Relaxed structures from a DFT study of one impact of a neutral 35 eV Ar atom on Mo(110), with half a layer of O in threefold hollows (2×1); incident along the normal, aimed at a point 0.1 Å from the highest Mo atom, on a line that passes 1.77 Å from O 1.1 Å above the top and 1.78 Å from O 1.1 Å above the top

They can include metastable forms, forms that only their symmetry keeps from distorting, and reference structures, such as a clean host or a free molecule. Many lattices were held, and may come from another functional. Learned potentials proposed many of the starting structures, and made any amorphous part.

A slab after an impact (130 Mo and 13 O atoms), relaxed in r2SCAN with the first 26 atoms held:
143
Lattice="-9.076 10.2683 0 -6.3532 -12.8354 0 0 0 24" pbc="T T F"
Mo -9.076 -8.985 2
Mo -6.353 -8.985 2
Mo -9.984 -6.418 2
Mo -7.261 -6.418 2
Mo -4.538 -6.418 2
Mo -13.614 -3.851 2
Mo -10.891 -3.851 2
Mo -8.168 -3.851 2
Mo -5.446 -3.851 2
Mo -2.723 -3.851 2
Mo -14.522 -1.284 2
Mo -11.799 -1.284 2
Mo -9.076 -1.284 2
Mo -6.353 -1.284 2
Mo -3.63 -1.284 2
Mo -0.908 -1.284 2
Mo -12.706 1.284 2
Mo -9.984 1.284 2
Mo -7.261 1.283 2
Mo -4.538 1.283 2
Mo -1.815 1.283 2
Mo -10.891 3.851 2
Mo -8.168 3.851 2
Mo -5.446 3.851 2
Mo -9.076 6.418 2
Mo -6.353 6.418 2
Mo -7.262 -10.267 4.11
Mo -8.167 -7.697 4.121
Mo -5.446 -7.705 4.122
Mo -11.795 -5.139 4.122
Mo -9.077 -5.138 4.123
Mo -6.351 -5.135 4.122
Mo -3.633 -5.136 4.115
Mo -12.702 -2.572 4.119
Mo -9.983 -2.569 4.116
Mo -7.262 -2.574 4.12
Mo -4.535 -2.563 4.12
Mo -1.813 -2.575 4.122
Mo -13.609 -0.003 4.12
Mo -10.889 0.003 4.115
Mo -8.164 -0.005 4.125
Mo -5.447 -0.002 4.117
Mo -2.722 -0.003 4.118
Mo -0.001 0.002 4.117
Mo -11.793 2.569 4.114
Mo -9.072 2.564 4.121
Mo -6.351 2.566 4.12
Mo -3.629 2.563 4.128
Mo -9.98 5.131 4.119
Mo -7.257 5.136 4.12
Mo -4.536 5.13 4.124
Mo -8.167 7.704 4.115
Mo -14.528 -1.273 6.348
Mo -9.079 -8.997 6.373
Mo -6.362 -8.977 6.358
Mo -9.985 -6.42 6.37
Mo -7.274 -6.415 6.373
Mo -4.531 -6.42 6.362
Mo -10.891 -3.864 6.374
Mo -5.45 -3.867 6.366
Mo -13.621 -3.846 6.36
Mo -8.172 -3.837 6.367
Mo -2.729 -3.839 6.36
Mo -11.793 -1.298 6.359
Mo -9.083 -1.275 6.361
Mo -6.349 -1.291 6.376
Mo -3.645 -1.285 6.351
Mo -0.908 -1.289 6.365
Mo -12.708 1.278 6.363
Mo -9.991 1.29 6.362
Mo -7.259 1.278 6.363
Mo -4.545 1.292 6.368
Mo -1.816 1.273 6.377
Mo -8.165 3.836 6.371
Mo -10.896 3.861 6.361
Mo -5.446 3.861 6.376
Mo -9.074 6.406 6.368
Mo -6.359 6.425 6.372
Mo -13.619 0.019 8.548
Mo -7.271 -10.263 8.629
Mo -8.198 -7.672 8.623
Mo -5.476 -7.687 8.599
Mo -11.831 -5.111 8.612
Mo -9.096 -5.124 8.65
Mo -6.371 -5.108 8.592
Mo -3.653 -5.132 8.638
Mo -15.42 -2.575 8.601
Mo -10.002 -2.556 8.639
Mo -7.293 -2.556 8.59
Mo -4.54 -2.559 8.641
Mo -1.843 -2.564 8.574
Mo -12.737 -2.541 8.583
Mo -10.897 0.011 8.626
Mo -8.188 0.021 8.581
Mo -5.476 0.003 8.618
Mo -2.74 0.009 8.601
Mo -11.805 2.578 8.632
Mo -9.09 2.583 8.588
Mo -6.362 2.571 8.65
Mo -3.651 2.58 8.617
Mo -10.004 5.147 8.582
Mo -7.277 5.147 8.64
Mo -4.554 5.144 8.61
Mo -8.18 7.71 8.635
Mo -6.306 -8.998 10.721
Mo -6.461 -1.186 10.749
Mo -1.853 1.247 10.706
Mo -10.086 -6.392 10.797
Mo -7.251 -6.446 10.829
Mo -4.614 -6.321 10.777
Mo -11.025 -3.755 10.783
Mo -5.56 -3.793 10.795
Mo -14.515 -1.254 10.818
Mo -3.623 -1.346 10.844
Mo -11.927 -1.206 10.764
Mo -0.995 -1.237 10.79
Mo -9.967 1.243 10.84
Mo -12.8 1.366 10.77
Mo -7.338 1.377 10.793
Mo -10.873 3.816 10.847
Mo -8.281 3.93 10.792
Mo -5.486 3.871 10.825
Mo -9.184 6.483 10.762
Mo -9.155 -8.947 10.867
Mo -8.153 -3.896 10.853
Mo -2.691 -3.877 10.852
Mo -13.61 -3.837 10.87
Mo -9.044 -1.311 10.856
Mo -4.498 1.268 10.904
Mo -6.352 6.434 10.869
O -7.61 -8.109 11.968
O -8.69 -5.533 11.972
O -3.208 -5.498 11.984
O -4.152 -2.965 11.978
O -9.594 -2.947 11.964
O -15.138 -2.778 11.979
O -10.502 -0.385 11.957
O -5.02 -0.397 11.971
O -11.379 2.195 11.974
O -5.945 2.227 11.986
O -3.041 2.192 12.008
O -6.873 4.8 11.985
O -7.793 7.379 11.981
